Relaxed structures from a DFT study of interstitial H near the interface of monoclinic ZrO2(001) on amorphous SiO2

They can include metastable forms and reference structures, such as a clean host or a free molecule. Learned potentials proposed many of the starting structures, and made any amorphous part.

A periodic cell (HO356Si78Zr100, charge -1), relaxed in HSE06:
535
Lattice="11.6852 11.6515 0 -11.4247 11.6515 0 0 0 26.6745" pbc="T T T"
O 0.55 4.126 0.097
O 2.897 8.716 0.129
O -3.531 8.906 0.122
O 8.022 8.905 0.127
O -8.055 11.43 0.112
O 3.495 11.43 0.103
O -0.811 13.502 0.148
O 0.681 15.781 0.094
O 3.03 20.372 0.138
O -0.941 1.846 0.152
O 1.187 6.815 0.237
O 1.321 18.469 0.243
O 6.371 15.847 0.349
O -5.182 15.843 0.36
O 0.6 9.39 0.529
O -8.615 13.96 0.546
O 2.938 13.961 0.539
O 0.731 21.043 0.544
O -1.82 5.358 0.557
O -1.691 17.01 0.559
Zr -5.787 11.496 0.681
Zr 5.761 11.497 0.69
O -3.901 11.934 0.651
O 7.65 11.927 0.661
O -6.088 7.096 0.825
O 5.464 7.093 0.83
Zr 3.543 6.832 1.028
Zr -1.465 9.085 1.006
Zr 3.677 18.486 1.025
Zr -1.335 20.736 1.014
Zr 0.813 2.257 1.282
Zr -3.716 4.523 1.283
Zr 0.944 13.911 1.277
Zr -3.583 16.173 1.292
Zr 9.332 12.45 1.445
Zr -2.221 12.452 1.442
Zr -6.634 14.874 1.436
Zr 4.919 14.878 1.427
Zr 0.144 5.644 1.624
Zr -9.113 10.194 1.597
Zr 2.441 10.194 1.584
Zr 0.274 17.296 1.626
Zr -4.685 8.061 1.699
Zr 6.871 8.055 1.701
O 3.681 4.931 1.807
O -10.201 11.984 1.826
O 1.35 11.983 1.815
O 8.52 14.364 1.844
O 3.807 16.585 1.801
O -5.636 9.825 1.911
O 5.922 9.819 1.911
O -3.029 14.364 1.855
O -0.817 7.425 2.045
O -0.685 19.076 2.054
O -1.352 10.794 2.432
O 10.203 10.793 2.439
O -5.915 13.125 2.395
O 5.64 13.129 2.387
O -3.755 6.227 2.49
O -3.624 17.875 2.498
O 0.919 3.824 2.587
O -8.241 8.455 2.617
O 3.314 8.457 2.61
O 1.047 15.476 2.585
O -2.854 8.739 2.747
O -0.628 1.763 2.788
O 1.749 6.33 2.831
O 8.702 8.736 2.753
O -7.655 11.055 2.83
O 3.906 11.058 2.813
O -0.497 13.414 2.785
O 1.874 17.98 2.837
O -5.055 15.694 2.878
O 6.496 15.699 2.866
O -1.131 5.178 3.264
O 1.264 9.832 3.296
O -3.223 12.223 3.318
O 8.337 12.226 3.325
O -7.86 14.53 3.27
O 3.695 14.533 3.26
O -1.007 16.824 3.265
O 1.391 21.482 3.306
O -5.614 7.662 3.529
O 5.941 7.658 3.533
Zr -11.197 11.667 3.712
Zr 0.359 11.666 3.704
Zr -4.21 13.971 3.747
Zr 7.345 13.977 3.738
Zr 2.789 16.313 3.748
Zr 2.659 4.66 3.75
Zr -1.972 7.044 3.753
Zr -6.667 9.441 3.796
Zr 4.89 9.441 3.789
Zr -1.841 18.693 3.761
Zr -2.81 10.4 4.129
Zr 8.746 10.399 4.133
Zr -7.418 12.725 4.067
Zr 4.139 12.727 4.054
Zr -0.601 3.397 4.2
Zr -5.18 5.752 4.205
Zr 1.797 8.017 4.167
Zr -0.473 15.047 4.2
Zr -5.048 17.401 4.213
Zr 1.925 19.668 4.173
O 2.091 12.449 4.447
O -2.616 3.081 4.534
O 4.375 5.428 4.522
O -4.83 10.12 4.499
O 6.725 10.12 4.494
O -9.465 12.443 4.463
O 4.502 17.087 4.515
O -0.221 7.621 4.601
O -2.484 14.715 4.554
O -0.092 19.265 4.615
O 1.313 3.682 5.146
O -3.279 5.999 5.146
O -0.93 10.665 5.075
O 10.627 10.662 5.085
O -5.526 12.997 5.07
O 6.029 12.998 5.056
O 1.441 15.333 5.142
O -7.889 8.339 5.2
O 3.672 8.335 5.196
O -3.146 17.644 5.157
O -0.293 1.487 5.389
O 2.108 6.13 5.447
O -2.501 8.456 5.412
O -7.115 10.813 5.396
O 4.438 10.814 5.385
O -0.162 13.137 5.385
O -4.744 15.46 5.44
O 6.807 15.465 5.423
O -2.371 20.103 5.419
O 2.236 17.78 5.452
O 1.379 9.063 5.947
O -7.803 13.727 5.945
O 3.751 13.733 5.93
O -0.974 4.433 5.995
O -3.203 11.413 5.957
O 8.352 11.394 5.966
O -0.843 16.087 5.997
O 1.505 20.713 5.955
O -5.549 6.662 6.085
O 6.008 6.653 6.092
Zr 6.344 11.049 6.344
Zr -5.21 11.051 6.348
Zr 1.744 13.404 6.337
Zr 1.61 1.749 6.351
Zr -3.004 4.092 6.393
Zr 3.968 6.407 6.431
Zr -0.602 8.687 6.394
Zr -2.871 15.741 6.406
Zr 4.097 18.066 6.428
Zr -0.475 20.337 6.405
Zr -1.441 12.077 6.749
Zr 5.488 14.433 6.745
Zr 0.781 5.112 6.829
Zr -3.791 7.413 6.829
Zr -8.425 9.745 6.797
Zr 3.141 9.74 6.786
Zr 10.112 12.078 6.754
Zr -6.068 14.427 6.759
Zr 0.912 16.761 6.831
Zr -3.659 19.059 6.836
O -4.77 9.204 7.142
O 6.782 9.193 7.137
O -9.385 11.547 7.101
O 2.172 11.544 7.076
O 9.163 13.903 7.14
O 4.414 4.575 7.192
O -2.367 13.915 7.185
O 4.545 16.235 7.182
O -0.13 6.921 7.271
O 0 18.568 7.29
O -0.596 10.373 7.676
O -5.182 12.719 7.696
O 6.367 12.725 7.671
O -0.466 22.019 7.692
O 1.654 3.394 7.759
O -2.923 5.716 7.798
O -7.532 8.038 7.806
O 4.026 8.032 7.804
O 1.783 15.046 7.751
O -2.795 17.36 7.816
O 0.114 1.292 8.007
O -6.716 10.602 7.982
O 4.846 10.599 7.974
O 0.251 12.945 7.998
O -4.333 15.299 8.045
O 7.222 15.311 8.028
O 2.484 5.958 8.081
O -2.109 8.257 8.081
O 2.614 17.613 8.083
O -1.978 19.901 8.089
O 2.023 9.383 8.541
O -2.538 11.739 8.554
O 9.028 11.752 8.562
O -7.123 14.103 8.583
O 4.434 14.116 8.566
O 2.143 21.035 8.552
O -0.308 4.765 8.651
O -4.841 7.102 8.719
O 6.71 7.089 8.728
O -0.192 16.398 8.663
Zr 1.113 11.216 8.93
Zr 8.111 13.564 8.946
Zr 3.343 4.242 9.031
Zr -5.834 8.884 8.995
Zr 5.72 8.884 8.991
Zr -10.468 11.212 8.956
Zr -3.445 13.542 8.956
Zr 3.489 15.905 9.026
Zr -1.242 6.574 9.132
Zr -1.105 18.223 9.139
Zr -6.698 12.259 9.333
Zr 4.88 12.279 9.322
Zr 0.147 2.942 9.431
Zr -2.093 9.924 9.396
Zr 9.453 9.931 9.402
Zr 0.293 14.58 9.422
Zr -4.383 5.263 9.479
Zr 2.51 7.625 9.494
Zr -4.272 16.905 9.485
Zr 2.64 19.279 9.499
O -8.706 11.897 9.727
O 2.867 11.91 9.695
O -1.85 2.53 9.848
O -4.091 9.616 9.768
O 7.457 9.604 9.757
O -1.704 14.093 9.931
O -6.284 16.574 9.918
O 5.273 16.589 9.913
O 0.537 7.171 9.966
O 0.67 18.806 9.976
O -0.213 10.243 10.235
O -4.8 12.509 10.293
O 6.77 12.533 10.255
O 2.158 14.872 10.345
O -0.096 21.866 10.27
O 2.033 3.199 10.359
O -2.551 5.501 10.437
O -7.112 7.812 10.426
O 4.443 7.806 10.431
O -2.412 17.071 10.451
O 0.453 0.987 10.634
O -6.359 10.305 10.565
O 5.196 10.305 10.563
O 0.621 12.655 10.608
O -4.021 14.959 10.581
O 7.539 15.004 10.575
O 2.861 5.636 10.68
O 2.993 17.297 10.683
O -1.76 8.005 10.787
O -1.643 19.604 10.802
O 2.123 8.906 11.147
O -7.081 13.275 11.12
O 4.488 13.279 11.1
O 9.03 11.009 11.179
O -2.509 11.05 11.183
O 2.257 20.564 11.154
O -0.213 3.952 11.273
O -0.09 15.563 11.297
O -4.811 6.19 11.582
Zr -9.11 12.854 11.597
Zr 2.497 12.866 11.572
Zr -2.138 15.301 11.641
O -4.681 17.816 11.584
Zr -2.292 3.607 11.683
Zr 4.739 5.961 11.684
Zr -4.423 10.537 11.656
Zr 7.104 10.527 11.66
Zr 4.884 17.614 11.681
Zr 0.12 8.323 11.766
Zr -5.256 13.866 11.833
Zr 0.242 19.966 11.785
Zr -7.68 9.541 11.939
Zr 3.879 9.537 11.941
Zr -0.709 11.638 11.885
Zr 6.354 13.88 11.856
Zr 10.798 11.606 11.952
Zr 1.55 4.622 12.075
Zr 1.705 16.279 12.078
Zr -3.068 7.087 12.427
O -3.957 8.83 12.409
O 7.572 8.805 12.419
O -8.502 11.229 12.396
O 3.025 11.214 12.361
O -6.402 15.509 12.549
Zr -2.955 18.739 12.461
O 1.468 6.926 12.618
O 9.909 13.448 12.616
O 5.192 15.525 12.572
O 1.608 18.598 12.648
O -0.461 9.924 12.738
O 7.288 12.296 12.829
O -0.329 21.525 12.796
O 2.553 2.899 12.918
O -4.174 12.341 12.932
O -1.735 13.31 12.877
O 2.711 14.571 12.889
O -7.522 7.776 13.039
O 4.011 7.767 13.042
O -2.17 5.01 13.129
O -6.04 10.606 13.125
O 7.893 14.563 13.067
O -3.765 14.743 13.09
O -0.987 7.118 13.234
O 5.463 10.561 13.152
O 0.81 12.282 13.232
O -1.993 16.597 13.156
O 3.301 5.444 13.323
O -10.746 12.239 13.259
O 3.445 17.1 13.31
O -0.867 18.738 13.25
Si 2.726 6.934 13.627
O 4.907 13.238 13.643
Si -7.407 14.746 13.595
Si 4.17 14.751 13.591
Si 2.884 18.591 13.633
O 0.439 4.815 13.673
Si 8.583 13.073 13.661
O -6.645 13.235 13.666
Si -3.135 13.376 13.699
O 0.61 16.468 13.684
H 9.246 11.72 13.898
Si -0.912 5.62 13.97
Si -0.753 17.248 13.989
O 1.594 9.884 14.316
Si -6.349 11.691 14.281
Si 5.195 11.702 14.275
O 1.783 21.504 14.338
O -3.396 7.023 14.428
O -3.274 18.631 14.45
Si 0.822 11.345 14.534
Si -10.669 11.315 14.568
O 2.307 7.465 15.103
O -7.544 11.068 15.134
O -0.681 11.069 15.129
O 3.942 11.176 15.117
O -7.473 15.211 15.097
O 4.052 15.2 15.095
O 2.513 19.094 15.13
O 11.004 11.015 15.268
O -3.205 13.36 15.327
O 8.323 13.426 15.299
O -5.251 11.913 15.432
O 6.3 11.909 15.415
O -1.065 5.406 15.573
Si 1.64 8.863 15.586
O -0.92 17.012 15.588
Si 1.82 20.48 15.609
O -2.474 9.156 15.672
O -2.278 20.743 15.665
O -9.807 12.025 15.765
O 1.631 12.004 15.794
Si -3.225 7.714 15.857
Si -3.074 19.333 15.873
O 0.108 8.728 16.066
Si -1.089 9.836 16.107
O 0.292 20.285 16.072
Si -0.897 21.401 16.149
Si 7.058 13.071 16.243
Si 2.928 11.194 16.348
Si -4.51 13.047 16.289
Si -8.568 11.166 16.359
O -4.673 7.919 16.527
O 6.909 7.92 16.542
O -5.413 14.392 16.52
O 6.103 14.382 16.523
Si -6.809 15.238 16.552
Si 4.72 15.231 16.55
O -9.024 9.644 16.742
O 2.522 9.651 16.705
O 4.763 5.153 16.899
O 4.858 16.804 16.89
O -2.419 6.91 17.042
Si -1.198 5.859 17.113
Si -1.06 17.465 17.129
O -2.289 18.505 17.057
O -7.909 14.584 17.528
O 3.608 14.597 17.53
O 0.18 6.558 17.597
O -1.213 10.408 17.597
O -7.949 11.931 17.628
O 3.534 11.942 17.632
O 0.314 18.165 17.612
O -6.903 7.728 17.719
O 4.662 7.735 17.702
O -4.195 12.408 17.74
O 7.359 12.421 17.707
O -1.058 21.897 17.661
Si -5.404 8.359 17.878
Si 6.159 8.372 17.878
Si 4.231 6.198 18.022
O -5.192 9.952 17.989
O 6.366 9.962 17.977
Si 4.354 17.839 18.031
O 2.648 6.097 18.25
O -1.434 4.695 18.261
O -1.296 16.304 18.281
O 2.778 17.753 18.299
Si -8.329 13.307 18.402
Si 3.193 13.324 18.41
O 1.521 1.646 18.727
Si 7.081 11.197 18.747
Si 1.19 6.425 18.842
Si -4.475 11.171 18.778
O 1.622 13.328 18.757
Si 1.31 18.069 18.869
Si -1.422 10.701 19.155
Si 10.128 10.681 19.177
O -4.852 7.738 19.285
O 6.691 7.754 19.295
O 4.999 5.73 19.361
O -3.025 10.802 19.425
O 8.525 10.826 19.413
O 5.149 17.359 19.351
O -0.636 12.059 19.524
O 10.931 12.052 19.463
Si -0.752 4.394 19.732
O 1.243 7.792 19.684
O -7.429 13.386 19.725
O 4.108 13.392 19.724
O 1.321 19.451 19.686
O 0.628 5.245 19.797
Si -0.625 16.04 19.765
O 0.754 16.891 19.831
Si 0.391 1.456 19.874
O -5.543 11.52 19.94
O 6.008 11.537 19.911
Si 0.514 13.116 19.92
O -0.384 2.856 20.017
O -0.742 9.519 20.036
Si -5.368 6.473 20.145
O -0.268 14.508 20.088
O -0.639 21.202 20.141
Si 6.175 6.488 20.154
O -4.13 5.484 20.392
O -4.016 17.144 20.397
O -9.733 10.175 20.523
O 1.825 10.186 20.512
Si 0.702 9.006 20.572
Si 0.818 20.658 20.604
Si -6.591 12.455 20.731
Si 4.964 12.46 20.716
O -1.719 4.822 20.965
O -1.602 16.495 20.977
O -10.249 12.619 21.23
O 1.318 12.619 21.259
Si -3.178 5.01 21.604
O -6.035 6.868 21.579
O 5.511 6.876 21.591
Si -9.344 11.312 21.625
Si 2.225 11.307 21.627
O -7.741 11.637 21.573
O 3.826 11.631 21.566
O -5.621 13.415 21.583
O 5.935 13.414 21.574
Si -3.062 16.675 21.61
O 0.553 8.57 22.131
O -6.167 15.911 22.1
O 5.395 15.908 22.093
O -3.66 15.26 22.199
O 7.902 15.251 22.195
O 0.708 20.202 22.159
Si -5.167 14.686 22.446
Si 6.392 14.681 22.439
Si 5.088 5.763 22.687
O -3.186 6.189 22.744
Si 5.225 17.411 22.679
O -3.07 17.853 22.749
O -9.805 10.696 23.077
O 1.771 10.677 23.074
O 3.599 5.887 23.241
O 3.737 17.538 23.235
Si 0.784 9.422 23.486
Si 0.915 21.079 23.5
O -5.471 5.912 23.948
Si -4.057 6.653 24.049
O -0.635 9.934 24.042
O -5.346 14.152 23.973
O 6.209 14.15 23.966
O -5.349 17.565 23.958
O -0.512 21.576 24.049
Si -3.937 18.311 24.058
O -4.305 8.227 24.308
O 7.237 8.232 24.317
O -1.19 12.367 24.44
O 10.368 12.36 24.444
O -0.2 3.003 24.524
O 1.741 4.702 24.462
O -0.069 14.661 24.521
O 1.871 16.363 24.46
O -3.146 10.479 24.564
O 8.404 10.481 24.571
Si 3.249 5.205 24.677
O 1.364 8.492 24.675
O -7.864 13.115 24.683
O 3.689 13.116 24.676
Si 3.382 16.86 24.672
O 1.502 20.159 24.691
O -0.726 5.532 24.853
Si -1.628 10.865 24.889
Si 9.924 10.861 24.895
O -0.599 17.188 24.854
Si -6.586 14.11 24.989
Si 4.969 14.11 24.983
O -7.239 15.577 25.034
O 4.316 15.577 25.029
Si 0.357 4.385 25.163
Si 0.488 16.043 25.161
Si -0.343 1.624 25.309
Si -0.214 13.281 25.304
O -3.295 6.075 25.359
Si -4.159 9.477 25.353
Si 7.389 9.482 25.36
O -3.168 17.733 25.363
O 1.286 12.731 25.746
O 3.465 6.235 25.845
O -5.489 10.278 25.772
O 6.06 10.282 25.779
O -10.267 12.728 25.754
O 3.599 17.891 25.841
Si -1.762 6.257 25.857
Si -1.634 17.911 25.86
O -1.321 7.77 26.093
Si -8.634 12.759 26.071
Si 2.919 12.761 26.064
O -1.19 19.422 26.102
Si 1.4 8.296 26.277
Si 1.532 19.954 26.29
O -6.154 13.513 26.448
O 5.4 13.513 26.442
O -1.493 10.849 26.507
O 10.06 10.846 26.513
